Ba2CdO3 (Immm), on the lattice of Sr2CdO3 | GW (G0W0 from r²SCAN) | calculated E$_{gap}$ 3.34 eV
RbIF$_{6}$ (R$\bar{3}$m, No. 166) | HSE06 | calculated E$_{g}$ (direct) 5.272 eV
NaIrSe2 (R3m) | PBEsol (remark: without LO-TO splitting) | ω$_{max}$(Γ) 221 cm-1
intermetallic LaYCd$_{2}$ (Fm$\bar{3}$m, No. 225) | PET-OMat-S (machine-learned potential) | longitudinal sound velocity v$_{l}$ (polycrystalline) 3.247 km/s | transverse sound velocity v$_{t}$ of the polycrystalline aggregate 1.648 km/s | elastic Debye temperature θ$_{D}$ 179.5 K